Li₂CaSi₄S₄ in P-3m1, trigonal
functional: G0W0 from r2SCAN
calculated excess of the least direct gap over the band gap by G0W0, before the exciton: 0.00 eV

(As₂)(S₆)₂(As₄O₆)₂ in R-3m, rhombohedral
functional: G0W0 from r2SCAN
calculated excess of the least direct gap over the band gap by G0W0, before the exciton: 0.10 eV